Task: estimate the r2SCAN+rVV10, averaged at 300 K result for trigonal Pb₃SnSe₃I₂ (P3m1).
Answer: mean hole effective mass m_h* 0.25 m_0

Task: estimate the r²SCAN result for pyrostilpnite (Ag₃SbS₃).
Answer: CBM effective mass 0.61 m_0

Q: What does r2SCAN+rVV10 give for monoclinic KBeBO₃ (Cc)?
A: The frequency of the softest optical mode at the Brillouin-zone center is 42 cm⁻¹ and the highest Γ-point phonon frequency including LO–TO splitting is 1430 cm⁻¹.

Task: estimate the HSE06 result for Zn2NF (I-42d).
Answer: computed electronic band gap 2.35 eV
Experimentally, Zn2NF (phase not stated) has a band gap of 2.8 eV.